Calculated properties

r2SCAN+U+rVV10 predicts that monoclinic FeOF (No. 11) has a maximum atomic magnetic moment μ_max of 3.99 μB, a μ_0M_s of 0.00 T and an energy advantage of parallel spin alignment over the best alternative arrangement of -134.7 meV per magnetic atom. As measured, FeOF (P42/mnm) has an ordered moment of 4.8 μB (for Fe, 4.2 K).